Formula	Space group	Case	Method	Remark	Result
monoclinic hafnium(IV) oxide	P21/c	Nb atom occupying a Hf lattice site neighboring a Zr atom occupying a Hf lattice site, charge 0, spin 1/2, about C1 symmetry, nucleus: Zr with 7 O at 2.04 to 2.27 Å, part of the defect, 3.92 Å from the atom with the most spin	DFT-HSE06	-	∫(ρ↑ − ρ↓) dV over the atom's Voronoi cell 0.009 electrons; s contribution to the site's PAW-sphere spin magnetisation 0.001 electrons; Nd↑ − Nd↓ in the atom's PAW sphere 0.007 electrons
4H-SiC	P63mc	O on C's site next to Sc on Si's site, 4H polytype, charge 0, spin 1/2, on the hexagonal site of C and the quasi-cubic site of Si, about C1 symmetry, nucleus: C with 4 Si at 1.86 to 1.89 Å, 1.86 Å from the atom with the most spin, the higher in isotropic coupling's size of 2 such	r2SCAN on HSE06 geometries	-	∫(ρ↑ − ρ↓) dV over the atom's Voronoi cell 0.055 electrons
rutile SnO2	P42/mnm	Ni on Sn's site, charge -1, spin 3/2, about D2h symmetry, nucleus: Sn with 6 O at 2.04 to 2.09 Å, 3.15 Å from the atom with the most spin, mean of 2 alike	DD-PBE0 on HSE06 geometries	the ground state is unsure	∫(ρ↑ − ρ↓) dV over the atom's Voronoi cell -0.001 electrons
hafnium zirconate	Pc	Sc atom occupying a Hf lattice site neighboring a W atom occupying a Hf lattice site, polar orthorhombic phase, Hf and Zr in alternate (001) planes, charge 0, spin 1/2, about C1 symmetry, nucleus: Zr with 7 O at 2.03 to 2.25 Å, 3.47 Å from the atom with the most spin	DD-PBE0 on HSE06 geometries	-	∫(ρ↑ − ρ↓) dV over the atom's Voronoi cell 0.003 electrons